Simulation summary

PBEsol on r²SCAN+rVV10 geometries predicts that a free-standing (110) film of 8 cation layers cut from polar orthorhombic (Pca21) HfO2 (polar axis c, with 1 × (O added as a peroxide) on each face per 36 Å² cell) (remark: not checked against measurements) has an energy of the peroxide-bearing film minus that of the bare film and the O₂ consumed, per added O of -0.046 eV and a size of the vacuum-level shift from one face to the other of 0.00 eV.
LDA on r²SCAN+rVV10 geometries gives a free-standing Hf₀.₅Zr₀.₅O₂ slab (parent phase: polar orthorhombic Pca21, orientation: (101), cation layers: 8) (polar axis c, Hf and Zr in alternate planes, 1×2 cell, with 1 × (OH⁻ added on the positive face and H⁺ added on the negative face) per 74 Å² cell) (remark: not checked against measurements; includes the effect of the field from its faces' net charge; the bare film is only metastable) a formation energy per pair of surface charges from the clean film and H₂O (negative when energetically favoured) of -3.449 eV.
r²SCAN on r²SCAN+rVV10 geometries predicts that a free-standing (011) film of 8 cation layers cut from polar orthorhombic (Pca21) ZrO2 (polar axis c, with 3 × (O replaced by 2 F) on each face per 38 Å² cell) (remark: not checked against measurements; includes the effect of the field from its faces' net charge; the bare film is only metastable) has a surface reaction energy for HF on the bare film, per O swapped for 2 F with H₂O eliminated (negative if downhill) of -2.094 eV.